DFT results

CuPt-ordered Ga2AsSb [R3m], neutral Sb-on-Ga antisite (next to 3 As and 1 Sb), 28-atom cell | PBE | mean outward relaxation of the nearest neighbours around the defect 0.238 angstrom | maximum change in position of a host atom 0.314 angstrom
PdNi, slab cut parallel to the (110) plane, thickness ≈ 9 Å, indexed as {100} in the underlying cubic cell | PBEsol | net magnetic moment μ 0.56 Bohr magnetons per atom
Sn3PbTe4 [Pm-3m] | r²SCAN+rVV10 (remark: doubtful: the gap is so narrow that the bands may be crossed or inverted) | calculated bandgap 0.08 eV
NiPt [R-3m], (10-10) surface plane, thickness t = 4.6 Å | PBEsol (remark: doubtful: it includes the strain energy of another functional's geometry) | surface formation energy 2.55 J m-2